First-principles data

At the hybrid DFT (HSE06) level, a dangling bond on a Ga atom bonded to three N, with F added, near the interface of SiO₂ on the polar orientations of GaN (0.7 Å from the SiO₂/Ga-face GaN(0001) interface (interface 1), on the GaN side) (remark: one site in one model; the site was built around H, so may be tight; a lower structure may be missing; not checked against measurements) shows a binding energy (positive if bound) relative to interstitial F 4.9 Å into the GaN (Fermi level at the VBM of GaN) of 3.51 eV.